In6Se5S (#8), 2D slab, 2 ML | RPBE (remark: doubtful) | VBM depth below vacuum: 5.68 eV
BN (#187), C dopant on a N site (site 1 of 2), 12.5% C-doped | mBJ | net spin magnetisation per cell: 1 μB | maximum local spin moment: 0.336 μB
A15 Mo3Al (Pm-3n), Ge substituting for Al, 1 in 8 | GGA-PBE | substitutional energy: 0.23 eV
Mg2AsI(11-20) (#160), film thickness 8.8 Å | HSE | conduction band minimum below the vacuum level: 3.53 eV
Y2CO(10-10) (#166), film thickness 5.0 Å | r²SCAN | DOS near E_F (about ±0.2 eV): 0.342 states/eV per atom
quartz (SiO2) (#154), (0001) facet, film thickness 7.3 Å | PW91 | calculated bandgap energy: 3.72 eV; vs experiment: bulk SiO2 (hexagonal, P3121): band gap 8.9 eV (direct)
CaBe2Ge2 (#129), Hf dopant on a Ca site, 1 out of 8 | GGA-PBE | cell length a: 4.034 Å | c lattice constant: 9.783 Å | mean dopant–neighbour distance over the 16 closest atoms: 3.075 Å | volume change per atom: -1.476 %
Ga2AlPAs2(010) (#44), film thickness 12.0 Å | GGA-PBE | surface energy: 0.55 J/m^2
6H-SiC, Ga dopant on a Si site (site 3 of 3), 1 out of 24 | GGA-PBE | substitutional energy: 2.48 eV
aragonite-type SrCO3(001), film thickness 12.6 Å | LAK (remark: doubtful: it includes the strain energy of another functional's geometry) | surface energy: 0.78 J/m^2
CdZnTe2 (P-4m2), In substituting for Zn, under -2% of biaxial strain in the (001) plane, 25% In | r²SCAN | calculated largest energy gap near the Fermi level: 0.770 eV | calculated electronic gap between occupied and empty levels: 0.000 eV
rhombohedral Sb2Te3 (R-3m) | r2SCAN+D3(BJ) (remark: doubtful: the k-mesh, or the interpolation on it, may be too coarse) | c lattice constant: 31.22 Å; vs experiment: a = 4.25, c = 30.48 Å (hexagonal)